Compound, Symmetry, Functional, Remark, Mixing energy relative to BaTeSe₂ and BaTeS₂ in the P4mm structure [meV/atom]
Ba₂Te₂SeS₃, "Fmm2, #42", PET-OMAD-S (machine-learned potential), doubtful: the cell and its end members may not have kept one structure, 5.824
BaTeSeS, "Pmm2, #25", RPA@r²SCAN, doubtful: the cell and its end members may not have kept one structure, 14.43